Simulation summary

PdTe5 [C2/m], (001) plane strained biaxially by -1% by DFT (PBEsol) (remark: doubtful: it relaxed to a cell whose proportions differ from the given one's by over 8%) → reflectivity R(λ = 589 nm) 80.82 %, refractive index at 589 nm 1.753, k (589 nm) 5.383, refractive index at 193 nm 1.785, k (193 nm) 1.654